G0W0@ωB97X-D3(BJ)//ωB97X-D3(BJ) run on gaseous TiCl3(NHtBu), name: (tert-butylamido)trichlorotitanium (remark: not checked against measurements) finished: binding energy of the occupied level numbered 1 from the HOMO, degenerate sets counted once = 9.9 eV, binding energy of the occupied level numbered 2 from the HOMO, degenerate sets counted once = 11.3 eV, binding energy of the occupied level numbered 3 from the HOMO, degenerate sets counted once = 11.8 eV, binding energy of the occupied level numbered 4 from the HOMO, degenerate sets counted once = 12.2 eV, binding energy of the occupied level numbered 5 from the HOMO, degenerate sets counted once = 12.4 eV, binding energy of the occupied level numbered 6 from the HOMO, degenerate sets counted once = 12.8 eV
G0W0@ωB97X-D3(BJ)//ωB97X-D3(BJ) run on gaseous InMe(SiH3), name: methyl(silyl)indium (remark: not checked against measurements) finished: binding energy of the occupied level numbered 1 from the HOMO, degenerate sets counted once = 6.9 eV, binding energy of the occupied level numbered 2 from the HOMO, degenerate sets counted once = 8.9 eV, binding energy of the occupied level numbered 3 from the HOMO, degenerate sets counted once = 9.4 eV, binding energy of the occupied level numbered 4 from the HOMO, degenerate sets counted once = 12.2 eV, binding energy of the occupied level numbered 5 from the HOMO, degenerate sets counted once = 12.3 eV, binding energy of the occupied level numbered 6 from the HOMO, degenerate sets counted once = 12.8 eV
G0W0@ωB97X-D3(BJ)//ωB97X-D3(BJ) run on gaseous Zn(acac), name: (acetylacetonato)zinc (remark: not checked against measurements) finished: binding energy of the occupied level numbered 1 from the HOMO, degenerate sets counted once = 7.4 eV, binding energy of the occupied level numbered 2 from the HOMO, degenerate sets counted once = 8.9 eV, binding energy of the occupied level numbered 3 from the HOMO, degenerate sets counted once = 9.9 eV, binding energy of the occupied level numbered 4 from the HOMO, degenerate sets counted once = 11.4 eV, binding energy of the occupied level numbered 5 from the HOMO, degenerate sets counted once = 12.4 eV, binding energy of the occupied level numbered 6 from the HOMO, degenerate sets counted once = 13.1 eV
G0W0@ωB97X-D3(BJ)//ωB97X-D3(BJ) run on gaseous Cr(C2H4)(CO)4, name: tetracarbonyl(ethylene)chromium (remark: not checked against measurements) finished: binding energy of the occupied level numbered 1 from the HOMO, degenerate sets counted once = 7.7 eV, binding energy of the occupied level numbered 2 from the HOMO, degenerate sets counted once = 7.8 eV, binding energy of the occupied level numbered 3 from the HOMO, degenerate sets counted once = 8.3 eV, binding energy of the occupied level numbered 4 from the HOMO, degenerate sets counted once = 11.1 eV, binding energy of the occupied level numbered 5 from the HOMO, degenerate sets counted once = 13.6 eV, binding energy of the occupied level numbered 6 from the HOMO, degenerate sets counted once = 13.9 eV
G0W0@ωB97X-D3(BJ)//ωB97X-D3(BJ) run on gaseous HfBr3, name: hafnium tribromide (remark: not checked against measurements) finished: binding energy of the occupied level numbered 1 from the HOMO, degenerate sets counted once = 7.9 eV, binding energy of the occupied level numbered 2 from the HOMO, degenerate sets counted once = 11.0 eV, binding energy of the occupied level numbered 3 from the HOMO, degenerate sets counted once = 11.5 eV, binding energy of the occupied level numbered 4 from the HOMO, degenerate sets counted once = 12.3 eV, binding energy of the occupied level numbered 5 from the HOMO, degenerate sets counted once = 13.2 eV, binding energy of the occupied level numbered 6 from the HOMO, degenerate sets counted once = 23.9 eV
G0W0@ωB97X-D3(BJ)//ωB97X-D3(BJ) run on gaseous MoOF4, name: tetrafluorooxomolybdenum (remark: not checked against measurements) finished: binding energy of the occupied level numbered 1 from the HOMO, degenerate sets counted once = 14.6 eV, binding energy of the occupied level numbered 2 from the HOMO, degenerate sets counted once = 14.9 eV, binding energy of the occupied level numbered 3 from the HOMO, degenerate sets counted once = 15.3 eV, binding energy of the occupied level numbered 4 from the HOMO, degenerate sets counted once = 15.7 eV, binding energy of the occupied level numbered 5 from the HOMO, degenerate sets counted once = 16.1 eV, binding energy of the occupied level numbered 6 from the HOMO, degenerate sets counted once = 16.8 eV
G0W0@ωB97X-D3(BJ)//ωB97X-D3(BJ) run on gaseous Mo(cod)(CO)2, name: dicarbonyl(1,5-cyclooctadiene)molybdenum (remark: not checked against measurements) finished: binding energy of the occupied level numbered 1 from the HOMO, degenerate sets counted once = 6.5 eV, binding energy of the occupied level numbered 2 from the HOMO, degenerate sets counted once = 7.5 eV, binding energy of the occupied level numbered 3 from the HOMO, degenerate sets counted once = 7.7 eV, binding energy of the occupied level numbered 4 from the HOMO, degenerate sets counted once = 9.5 eV, binding energy of the occupied level numbered 5 from the HOMO, degenerate sets counted once = 9.8 eV, binding energy of the occupied level numbered 6 from the HOMO, degenerate sets counted once = 11.4 eV
G0W0@ωB97X-D3(BJ)//ωB97X-D3(BJ) run on gaseous Nb(OH)4, name: tetrahydroxoniobium (remark: not checked against measurements) finished: binding energy of the occupied level numbered 1 from the HOMO, degenerate sets counted once = 6.9 eV, binding energy of the occupied level numbered 2 from the HOMO, degenerate sets counted once = 11.4 eV, binding energy of the occupied level numbered 3 from the HOMO, degenerate sets counted once = 11.7 eV, binding energy of the occupied level numbered 4 from the HOMO, degenerate sets counted once = 12.0 eV, binding energy of the occupied level numbered 5 from the HOMO, degenerate sets counted once = 12.3 eV, binding energy of the occupied level numbered 6 from the HOMO, degenerate sets counted once = 12.7 eV